Calculated properties

Sc2CdC (space group P4/nmm) by phonons alone in PBEsol, at 300 K → electron MFP at 300 K 5.2 nm
CsCl-type YRh by phonons alone in PBEsol, at 300 K → electron MFP at 300 K 23.6 nm